{"formula": "TiTaCo2Al4", "sg": "Pmm2, orthorhombic", "case": "+1.5% equibiaxial strain in (010)", "xc": "GGA-PBEsol", "calculated band gap [eV]": 0.00}
{"formula": "W3MoS8", "sg": "Imm2, orthorhombic", "case": "under 4 GPa", "xc": "r²SCAN+D3(BJ)", "longest W bond length in the first coordination shell [Å]": 2.393, "volumetric strain [%]": -6.063}
{"formula": "TaAu", "sg": "P4/mmm, tetragonal", "xc": "mBEEF", "V/N [A^3/atom]": 16.7}
{"formula": "SrW2Se6", "sg": "C2/m", "xc": "r²SCAN-L", "heat of formation [eV per atom]": -0.69}
{"formula": "Cd4Zn4Se7Te", "sg": "Pmm2, orthorhombic", "case": "under +4.5% shear between [001] and [100]", "xc": "HSE06 hybrid DFT", "calculated minimum direct band gap [eV]": 1.564, "strain energy per atom [meV/atom]": 4.853, "shearing stress (τ) [GPa]": 1.286}
{"formula": "Mn6Te5S", "sg": "R3", "case": "-0.8% uniaxial strain along [11-20]", "xc": "GGA-PBEsol", "net magnetic moment μ [Bohr magnetons per atom]": 0.00}
{"formula": "CdSc2O4", "sg": "Fd-3m, cubic", "case": "under 4 GPa", "xc": "HSE06 hybrid DFT", "cell parameter a [Å]": 8.945, "theoretical density [g/cm³]": 4.943, "avg. NN distance rNN [Å]": 2.117, "average Sc-site bond length (6 nearest neighbors) [Å]": 2.108}
{"formula": "Ni7CoIn4", "sg": "P-6m2", "xc": "MACE-MPA-0 (machine-learned potential)", "V/N [A^3/atom]": 14.1}